1. Mg2VN3 (Cmc21), at 600 K: r²SCAN frequency ω at which the normalized cumulative κ_L reaches 50% 115 cm^-1, frequency ω at which the normalized cumulative κ_L reaches 90% 285 cm^-1
2. alpha-NaFeO2-type SrHfN₂, calculated at 300 K: r²SCAN frequency ω at which the normalized cumulative κ_L reaches 50% 108 cm^-1, frequency ω at which the normalized cumulative κ_L reaches 90% 209 cm^-1
3. Eu₃GaO₆ (Cmc2₁, orthorhombic), calculated at 300 K: r²SCAN frequency ω at which the normalized cumulative κ_L reaches 50% 50 cm^-1, frequency ω at which the normalized cumulative κ_L reaches 90% 124 cm^-1
4. CuCdAlS₃ (Cm, monoclinic), calculated at 600 K: r²SCAN frequency ω at which the normalized cumulative κ_L reaches 50% 32 cm^-1, frequency ω at which the normalized cumulative κ_L reaches 90% 131 cm^-1
5. Cr₂VSe₄ (C2/m, monoclinic), calculated at 300 K: r²SCAN frequency ω at which the normalized cumulative κ_L reaches 50% 66 cm^-1, frequency ω at which the normalized cumulative κ_L reaches 90% 136 cm^-1
6. Sr3GaN3 (P63/m), at 300 K: r²SCAN frequency ω at which the normalized cumulative κ_L reaches 50% 55 cm^-1, frequency ω at which the normalized cumulative κ_L reaches 90% 123 cm^-1
7. clinopyroxene ZnSiO₃, calculated at 600 K: r²SCAN frequency ω at which the normalized cumulative κ_L reaches 50% 111 cm^-1, frequency ω at which the normalized cumulative κ_L reaches 90% 728 cm^-1
8. CdPt3O6 (Cmmm), at 600 K: r²SCAN frequency ω at which the normalized cumulative κ_L reaches 50% 64 cm^-1, frequency ω at which the normalized cumulative κ_L reaches 90% 199 cm^-1
9. IrS2 (Pnma), at 600 K: r²SCAN frequency ω at which the normalized cumulative κ_L reaches 50% 79 cm^-1, frequency ω at which the normalized cumulative κ_L reaches 90% 143 cm^-1
10. TaW3 (Fm-3m), at 300 K: r²SCAN frequency ω at which the normalized cumulative κ_L reaches 50% 124 cm^-1, frequency ω at which the normalized cumulative κ_L reaches 90% 172 cm^-1
11. Mg₃ZnO₄ (R3̄m, rhombohedral), calculated at 600 K: r²SCAN frequency ω at which the normalized cumulative κ_L reaches 50% 177 cm^-1, frequency ω at which the normalized cumulative κ_L reaches 90% 421 cm^-1
12. Ba2S3 (I41md), at 300 K: r²SCAN+rVV10 frequency ω at which the normalized cumulative κ_L reaches 50% 38 cm^-1, frequency ω at which the normalized cumulative κ_L reaches 90% 116 cm^-1